Formula; Symmetry; Theory; Average distance from Pb to its 4 nearest neighbors [Å]
Sn3PbGe4Si4; P1; r2SCAN; 2.725
PbC2N2S2; C2/c; r2SCAN; 2.687